DFT results

The reaction [C2H3O2]* + Ta(NMe2)5 → NMe2* + [C2H3O2]Ta(NMe2)4 (Ta(NMe2)5 = pentakis(dimethylamido)tantalum) at a full inhibitor layer of acetic acid (bound by AcOH + OH* → C2H3O2* + H2O; 3.4 per nm²) on amorphous SiO2 with 4.1 OH/nm² (10 Pa gas pressure, 1.45 nm² cell) was studied in transition-state theory on optB88-vdW//r2SCAN+rVV10 (remark: not checked against measurements; from a constrained structure, not a true saddle; one patch of a glass that a learned potential made; the slab has a lower form; with estimated vibrations), where its log10 of the net rate per site in s⁻¹, ignoring competing reactions (150 °C) equals -20.7, its log10 of the net rate per site in s⁻¹, ignoring competing reactions (250 °C) equals -17.7 and its log10 of the net rate per site in s⁻¹, ignoring competing reactions (350 °C) equals -15.7. Within transition-state theory on optB88-vdW//r2SCAN+rVV10, the reaction [C5H6O2]H* + Ti(NMe2)4 → [C5H6O2]Ti(NMe2)3* + HNMe2 (Ti(NMe2)4 = tetrakis(dimethylamido)titanium) at a full inhibitor layer of acetylacetone (enol) (bound by Hacac → C5H7O2* + ½ H2; 2.5 per nm²), less one molecule per cell, on Ru (0001), bare (10 Pa gas pressure, 1.57 nm² cell) (remark: not checked against measurements; with estimated vibrations) is found to have a log10 of the net rate per site in s⁻¹, ignoring competing reactions (150 °C) of 4.2, a log10 of the net rate per site in s⁻¹, ignoring competing reactions (250 °C) of 4.1 and a log10 of the net rate per site in s⁻¹, ignoring competing reactions (350 °C) of 3.0. Within transition-state theory on HSE06-D3(BJ)//r2SCAN+rVV10, the reaction Mo(CO)6 → Mo(CO)5* + CO at a full inhibitor layer of acetylacetone (enol) (bound by Hacac + OH* → C5H7O2* + H2O; 3.6 per nm²), less one molecule per cell, on amorphous Al2O3 with 7.2 OH/nm² (10 Pa gas pressure, 1.11 nm² cell) (remark: not checked against measurements; one patch of a glass that a learned potential made; the slab has a lower form; with estimated vibrations) is found to have a log10 of the net rate per site in s⁻¹, ignoring competing reactions (150 °C) of -15.4, a log10 of the net rate per site in s⁻¹, ignoring competing reactions (250 °C) of -12.3 and a log10 of the net rate per site in s⁻¹, ignoring competing reactions (350 °C) of -10.2. Within transition-state theory on r2SCAN+rVV10, the reaction O-H* + AlMe2(OiPr) → O-AlMe(OiPr)* + CH4 (AlMe2(OiPr) = isopropoxodimethylaluminium) on TiN(111), with a full layer of O in the places of the next N, and H on one O in three (0.93 nm² cell, gas at 10 Pa) (remark: this method missed its lab check on sticking probabilities) is found to have a log10 of the net rate per site in s⁻¹, ignoring competing reactions (150 °C) of 4.4, a log10 of the net rate per site in s⁻¹, ignoring competing reactions (250 °C) of 4.3, a log10 of the net rate per site in s⁻¹, ignoring competing reactions (350 °C) of 4.3 and a log10 of the net rate per site in s⁻¹, ignoring competing reactions (450 °C) of 4.3. Within transition-state theory on r2SCAN+rVV10, the reaction N-H* + MoCl5 → N-MoCl4* + HCl at a full inhibitor layer of butylamine (bound by BuNH2 → C4H11N*; 1.7 per nm²), less one molecule per cell, on amorphous Si3N4 with 4.3 NH2 and 4.3 NH per nm² (1.16 nm² cell, gas at 10 Pa) (remark: not checked against measurements; an unconfirmed saddle; its edge-sharing tetrahedra may be unusually reactive; one patch of a glass that a learned potential made; the separated products may be too high; the slab has a lower form; with estimated vibrations) is found to have a log10 of the net rate per site in s⁻¹, ignoring competing reactions (250 °C) of 4.1, a log10 of the net rate per site in s⁻¹, ignoring competing reactions (400 °C) of 4.1 and a log10 of the net rate per site in s⁻¹, ignoring competing reactions (550 °C) of 4.0. The reaction Ta(NMe2)5 → Ta(NMe2)4* + NMe2* (Ta(NMe2)5 = pentakis(dimethylamido)tantalum) at a full inhibitor layer of butanethiol (bound by BuSH → C4H9* + S* + ½ H2; 2.7 per nm²) on W (110), bare (10 Pa gas pressure, 1.48 nm² cell) was studied in transition-state theory on r2SCAN+rVV10 (remark: not checked against measurements; a product has no bond to the surface, and might desorb; an unconfirmed saddle; the inhibitors move aside, over an unknown barrier; the product can fall back, so it assumes a further step that takes 1 s; with estimated vibrations), where its log10 of the net rate per site in s⁻¹, ignoring competing reactions (150 °C) equals -20.5, its log10 of the net rate per site in s⁻¹, ignoring competing reactions (250 °C) equals -19.4 and its log10 of the net rate per site in s⁻¹, ignoring competing reactions (350 °C) equals -19.2. Within transition-state theory on rev-vdW-DF2//r2SCAN+rVV10, the reaction SiMe3(NMe2) → C5H14NSi* + H* (by C-H scission; SiMe3(NMe2) = (dimethylamino)trimethylsilane) on Cu (110), bare (10 Pa gas pressure, 1.08 nm² cell) (remark: this method missed its lab check on sticking probabilities; assumes that the H is carried off) is found to have a log10 of the net rate per site in s⁻¹, ignoring competing reactions (150 °C) of -2.5, a log10 of the net rate per site in s⁻¹, ignoring competing reactions (250 °C) of -2.4, a log10 of the net rate per site in s⁻¹, ignoring competing reactions (350 °C) of -2.3 and a log10 of the net rate per site in s⁻¹, ignoring competing reactions (450 °C) of -2.2. The reaction O-H* + HfCl4 → O-HfCl3* + HCl at a full inhibitor layer of butylphosphonic acid (bound by BuPO3H2 + OH* → PC4H10O3* + H2O; 3.3 per nm²), less one molecule per cell, on amorphous HfO2 with 6.7 OH per nm² (1.19 nm² cell, gas at 10 Pa) was studied in transition-state theory on HSE06-D3(BJ)//r2SCAN+rVV10 (remark: not checked against measurements; an unconfirmed saddle; one patch of a glass that a learned potential made; with estimated vibrations), where its log10 of the net rate per site in s⁻¹, ignoring competing reactions (150 °C) equals 4.2, its log10 of the net rate per site in s⁻¹, ignoring competing reactions (250 °C) equals 4.1 and its log10 of the net rate per site in s⁻¹, ignoring competing reactions (350 °C) equals 4.1.